Computed values

Sn$_2$Cu$_2$AgNi$_3$ (Cmmm), biaxial ε$_∥$ = -0.8%, (100) plane / r2SCAN (remark: doubtful) / density of states within about 0.4 eV of the Fermi level: 0.485 states/eV per atom
orthorhombic perovskite rubidium niobate, [001] axis strained uniaxially by -2.4% / PBEsol (remark: doubtful) / mean distance to the nearest neighbour: 2.083 Å / shortest distance from O to its first shell of neighbours: 1.882 Å
TaTi2MoCN3 (P3m1) / SevenNet-l3i5 (machine-learned potential) / shear modulus (Hill average): 91.37 GPa / Young's modulus (Hill average): 244.0 GPa / elastic constant C11: 381.4 GPa / elastic constant C12: 182.9 GPa / elastic constant C13: 132.3 GPa / elastic constant C33: 581.4 GPa
B2 RhY (Pm-3m) / PBEsol / bulk modulus: 122 GPa